DFT results

crystal & symmetry & theory & result \\
\hline
LaPdAl & P$\bar{6}$2m & r²SCAN & lightness in the CIE L*a*b* color space 80; CIE 1976 a* coordinate -6; CIE 1976 b* coordinate 8; chroma C* 11 \\
V$_2$CoIrSi$_2$ & Pm & r²SCAN & CBM effective mass 0.44 m0 \\